Simulation summary

formula & symmetry & case & method & remark & result \\
\hline
Ta3Mn3Sn2 & P-6m2 & - & GGA-PBEsol & - & electronic density of states near the Fermi level (within about 0.4 eV) 0.922 states/eV per atom; DOS spin polarization near E$_{F}$ -3.53 %; maximum local spin moment 1.814 μB \\
Au1 Sn2 & No. 61 & Sb dopant on a Sn site (Sb$_\text{Sn}$) (site 1 of 2), 1 out of 16 & GGA-PBEsol & doubtful: the average over energy may be far from the value at the Fermi level itself, and can even change the other way & electronic density of states near the Fermi level (within about 0.4 eV) 0.348 states/eV per atom \\
ordered Hf$_{0.5}$Zr$_{0.25}$Ti$_{0.25}$Si & No. 6 & with +4.5% equibiaxial strain parallel to (001) in the ordered crystal's frame & WC & - & electronic density of states near the Fermi level (within about 0.4 eV) 0.337 states/eV per atom \\
ordered TiW$_{0.5}$Mo$_{0.5}$Si$_{2}$ & No. 25 & Sb dopant on a Si site (Sb$_\text{Si}$) (next to 2 Mo, 6 Si, 3 Ti and 1 W), 12.5% Sb-doped & LAK & - & electronic density of states near the Fermi level (within about 0.4 eV) 0.463 states/eV per atom \\
Al1 Co1 Ir2 & No. 164 & Ni dopant on a Co site (Ni$_\text{Co}$), 1 out of 8 & GGA-PBE & - & electronic density of states near the Fermi level (within about 0.4 eV) 0.850 states/eV per atom; DOS spin polarization near E$_{F}$ -0.01 %; total magnetic moment per cell 0.798 μB; maximum local spin moment 1.771 μB \\
La4Au2CuAgAl12 & I4mm & - & vdW-DF-cx & - & electronic density of states near the Fermi level (within about 0.4 eV) 0.294 states/eV per atom; energy of mixing ΔE$_{mix}$ (reference states: La$_{2}$AuAgAl$_{6}$ and La$_{2}$AuCuAl$_{6}$, both in space group P4mm) -0.910 meV per atom \\
C2 Si1 W1 & No. 156 & - & r²SCAN & - & electronic density of states near the Fermi level (within about 0.4 eV) 0.356 states/eV per atom \\
Pb1 Si5 Sn2 & No. 8 & - & LDA & - & electronic density of states near the Fermi level (within about 0.4 eV) 0.104 states/eV per atom \\
C15 CaAl$_{2}$ & No. 227 & Zr dopant on a Ca site (Zr$_\text{Ca}$), 6.25% Zr-doped & r²SCAN & - & electronic density of states near the Fermi level (within about 0.4 eV) 0.439 states/eV per atom \\
Cu3Al & P4/mmm & neutral Al-on-Cu antisite (site 2 of 2), 32-atom cell & GGA-PBE & - & electronic density of states near the Fermi level (within about 0.4 eV) 0.285 states/eV per atom \\
HfPt2Se6 & P-3m1 & - & PBE+D3(BJ) & - & electronic density of states near the Fermi level (within about 0.4 eV) 0.168 states/eV per atom \\
Ge4 Pb3 Si1 & No. 215 & - & GGA-PBE & - & electronic density of states near the Fermi level (within about 0.4 eV) 0.180 states/eV per atom; ω$_{max}$(Γ) of the simulation cell 308.0 cm-1; energy of mixing ΔE$_{mix}$ (reference states: SiGe and PbGe, both in space group F$\bar{4}$3m) 47.68 meV per atom \\